HSE06 ΔSCF on r2SCAN+rVV10 geometries gives a Zr atom (in C6H18N3Zr; bonded to 3 N, and to 3 O of the surface) of the adsorbed product of the step O-H* + Zr(NMe2)4 → O-Zr(NMe2)3* + HNMe2 on surface-hydroxylated (0001) α-Al2O3 (areal density of bridging OH = 15.3 nm⁻²) (coverage 0.73 per nm²) (remark: not checked against measurements; the product may have lower forms; less sure for a transition metal in a compound) a core-level Zr 3d5/2 binding-energy shift (relative to Zr bonded to 4 N in gaseous Zr(NMe2)4) of -0.66 eV.
r2SCAN+rVV10//rev-vdW-DF2 gives the reaction MoO2Cl2* + SiH3* → MoO2Cl* + SiH3Cl* on Si-terminated hexagonal MoSi2(10-11) (remark: this method puts whole depositions too far uphill) a ΔE of reaction with adsorbates at infinite separation of 0.74 eV.
r2SCAN with semicore states gives a Ga atom (bonded to 5 O at 1.85 to 2.06 Å) in amorphous In-Ga-O with In:Ga = 1:5 (defect-free, quenched sample 2) (remark: such values missed their lab check; a learned potential made the glass) a ⁷¹Ga C_Q of -22.1 MHz.
binary-encounter-Bethe (BEB) theory on Hartree-Fock orbitals with an ωB97M-V threshold gives gaseous TaCl4(O2CH) (name: tetrachloro(formato)tantalum) (remark: not checked against measurements; Hartree-Fock's electronic state may differ from DFT's) a 12 eV total electron ionisation (EI) cross-section of 0.0700 Å², a 15 eV total electron ionisation (EI) cross-section of 1.35 Å², a 20 eV total electron ionisation (EI) cross-section of 5.57 Å², a 30 eV total electron ionisation (EI) cross-section of 11.8 Å², a 50 eV total electron ionisation (EI) cross-section of 17.4 Å² and a 70 eV total electron ionisation (EI) cross-section of 18.8 Å².